First-principles data

When monoclinic PbCuP2O7 in P2_1/c (calculated at 600 K) is calculated with r2SCAN, the κL ∥ a (within one 100 nm grain) is 0.66 W/m·K, the phonon thermal conductivity in the b direction inside one 100 nm grain is 1.3 W/m·K and the lattice thermal conductivity κL of an individual 100 nm crystallite along the c axis is 1.0 W/m·K. We ran r2SCAN+SOC on holes in monoclinic calcium molybdenum oxide Ca3MoO6 in P2_1/c (remark: The holes are so heavy that they may hop rather than move in bands, which the calculation assumes) and found that its S (600 K, doping 1e+18 cm⁻³) is 831 uV/K, its S (600 K, doping 1e+19 cm⁻³) is 632 uV/K, its S (600 K, doping 1e+20 cm⁻³) is 434 uV/K and its S (600 K, doping 1e+21 cm⁻³) is 235 uV/K. We ran r2SCAN on Tb(HCO2)3 in R3m and found that its C11 is 154 GPa, its C12 is 81.8 GPa, its C13 is 57.2 GPa, its C33 is 144 GPa, its C44 is 37.9 GPa and its C14 is -8.5 GPa. When tetragonal strontium manganese fluoride Sr4MnF10 in I4/m is calculated with r2SCAN+U and HSE06, the clamped-ion dielectric permittivity ε(∞) is 2.17, the ε_ionic is 6.49, the refractive index is 1.47, the birefringence magnitude is 0.001, the sub-bandgap reflectance is 0.036 and the αe is 15.2 Å³ per formula unit. When monoclinic calcium vanadium oxide Ca5VO6 in C2/m is calculated with r2SCAN+U and HSE06, the frequency of the most intense IR-active phonon is 290 cm-1, the intensity of the strongest infrared line is 1561 km/mol, the total IR intensity is 7862 km/mol and the highest polar LO phonon frequency is 583 cm-1. When monoclinic As2Se3 in C2/m (calculated at 300 K) is calculated with r2SCAN+rVV10, the v_median of heat carriers along the axis of largest κ is 1.5 km s⁻¹ and the τ_median of heat carriers along the axis of largest κ is 4.4 ps. When La2CuTiO6 in P21/c is calculated with r2SCAN (remark: has imaginary modes), the softest phonon mode frequency (negative if unstable) is -147 cm-1 and the phonon cut-off frequency ν_max is 692 cm-1. We ran r2SCAN on cubic ScMgZn2 intermetallic in Fm-3m and found that its total e–ph coupling constant is 0.26, its relative contribution of the three lowest phonon branches to λ is 42 %, its critical temperature for superconductivity is 0.00 K, its anisotropic superconducting transition temperature is 0.00 K, its phonon-enhanced Sommerfeld coefficient is 3.8 mJ/(K² mol of formula units) and its D(EF) including both spins is 0.32 per eV per atom.